Simulation summary

Calculations on Ga2SSe2 (R3m) with SevenNet-l3i5 (machine-learned potential) (remark: doubtful: it includes the strain energy of another functional's geometry) yield a ΔHf of -0.44 eV/atom. Calculations on ordered Zr0.5Ti0.5O2 (Pmmm) with DFT (PBEsol) yield a ΔHf of -3.26 eV/atom. Experiment gives ZrTiO4 (Pbcn) a formation enthalpy of -2024.1 kJ/mol (298 K).